Computed values

B2 ZrCu, no spin | r2SCAN | density 7.46 g/cm³ | cohesive energy 4.88 eV/atom | states at Fermi level 1.52 per eV per atom [observed: ZrCu (amorphous): density = 7.3 g/cm³ (metallic glass)]